DFT results

Task: estimate the r2SCAN meta-GGA result for PbSbO2Br in Cmcm.
Answer: relative permittivity εr (electronic contribution, averaged over directions) 5.539 and zero-frequency electronic refractive index (directional average) 2.354

Task: estimate the MACE-MPA-0 (machine-learned potential) result for VSe (vanadium(II) selenide) in P6_3/mmc, no. 194 (+2% uniaxial strain along [0001]) (remark: not the ground state).
Answer: strain energy Es 1.237 meV/atom and tension-positive uniaxial stress 1.133 GPa